Computed values

α-zinc pyrovanadate by r²SCAN → shear modulus 32 GPa, Young's modulus 81 GPa
h-YMO (P63cm, no. 185) by PBEsol → shear modulus 74 GPa, Young's modulus 192 GPa
Al1 Fe1 O5 Ti1 (Cmc21, no. 36) by r²SCAN → shear modulus 86 GPa, Young's modulus 225 GPa
Hf3 Ni2 Zr2 (C2/m, no. 12) by r²SCAN → shear modulus 45 GPa, Young's modulus 121 GPa
Ga4 Mn3 Ni9 (P4/mmm, no. 123) by r²SCAN → shear modulus 69 GPa, Young's modulus 184 GPa
Mo2 O12 Y5 (C2/m, no. 12) by r²SCAN → shear modulus 78 GPa, Young's modulus 203 GPa
Co1 Ni2 O8 P2 (P21, no. 4) by r2SCAN+U → shear modulus 57 GPa, Young's modulus 145 GPa
Ag1 Hg2 In1 Se4 (Cm, no. 8) by r2SCAN+rVV10 → shear modulus 12 GPa, Young's modulus 33 GPa